SbSe3 in #123 (on the lattice of AgSe3) was studied in GGA-PBE, where its calculated band gap equals 0.00 eV.